Computed values

compound & space group & system & functional & remark & result \\
\hline
BaMg4Si3 & P4/mmm & - & r2SCAN+rVV10 & - & net spin moment 0.00 Bohr magnetons per atom \\
Sr2ScIrO6 & C2/m & (31-1) surface & DFT (r2SCAN) & - & surface energy γ 1.46 J/m² \\
Ni2ZrTe3 & No. 11 & - & r2SCAN+rVV10 & the magnetic order is undecided & net spin moment 0.13 Bohr magnetons per atom \\
Y2NiIn2Sn4 & No. 65 & - & r2SCAN+rVV10 & - & V/N 23.8 A^3/atom \\